DFT results

monoclinic Ag$_{2}$HgGeSe$_{3}$S (Cm, No. 8) by r²SCAN+rVV10 => V/N 25 Å^3/atom
monoclinic C$_{14}$H$_{12}$CuN$_{6}$NiO$_{2}$ (C2/c, No. 15) by r²SCAN+rVV10 => V/N 10 Å^3/atom